Computed values

According to r²SCAN, Mg₁₅In₄Al (space group No. 123) has a PDOS(E_F) of indium 5s orbitals per eV per atom of In of 0.057, a PDOS(E_F) of indium 5p orbitals per eV per atom of In of 0.67 and a PDOS(E_F) of aluminum 3p orbitals per eV per atom of Al of 0.68.

According to r²SCAN, ScMgPtAu (space group No. 216) has a PDOS(E_F) of scandium 3d orbitals per eV per atom of Sc of 0.78, a PDOS(E_F) of platinum 5d orbitals per eV per atom of Pt of 0.21 and a PDOS(E_F) of gold 5d orbitals per eV per atom of Au of 0.078.

At the r²SCAN level, Pd₅Ag₆ (space group No. 12) shows a PDOS(E_F) of palladium 4d orbitals per eV per atom of Pd of 0.44 and a PDOS(E_F) of silver 4d orbitals per eV per atom of Ag of 0.046.

According to r²SCAN, BaNiCuSi (space group No. 164) has a PDOS(E_F) of barium 5d orbitals per eV per atom of Ba of 0.42, a PDOS(E_F) of nickel 3d orbitals per eV per atom of Ni of 0.53, a PDOS(E_F) of copper 3d orbitals per eV per atom of Cu of 0.063 and a PDOS(E_F) of silicon 3p orbitals per eV per atom of Si of 0.28.

At the r²SCAN level, Ca₃Ni₂ (space group No. 65) shows a PDOS(E_F) of calcium 3d orbitals per eV per atom of Ca of 0.38 and a PDOS(E_F) of nickel 3d orbitals per eV per atom of Ni of 0.54.

According to r²SCAN, LaNi2GaP (space group P4/nmm) has a PDOS(E_F) of lanthanum 5d orbitals per eV per atom of La of 0.56, a PDOS(E_F) of lanthanum 4f orbitals per eV per atom of La of 0.086, a PDOS(E_F) of nickel 3d orbitals per eV per atom of Ni of 0.61, a PDOS(E_F) of gallium 4s orbitals per eV per atom of Ga of 0.032, a PDOS(E_F) of gallium 4p orbitals per eV per atom of Ga of 0.41 and a PDOS(E_F) of phosphorus 3p orbitals per eV per atom of P of 0.35.

According to r²SCAN, Y₈C₃OS₃ (space group No. 166) has a PDOS(E_F) of yttrium 4d orbitals per eV per atom of Y of 0.53, a PDOS(E_F) of carbon 2p orbitals per eV per atom of C of 0.079, a PDOS(E_F) of oxygen 2p orbitals per eV per atom of O of 0.014 and a PDOS(E_F) of sulfur 3p orbitals per eV per atom of S of 0.046.

At the r²SCAN level, NbW4Si10 (space group I4/mmm) shows a PDOS(E_F) of niobium 4d orbitals per eV per atom of Nb of 0.65, a PDOS(E_F) of tungsten 5d orbitals per eV per atom of W of 0.27 and a PDOS(E_F) of silicon 3p orbitals per eV per atom of Si of 0.045.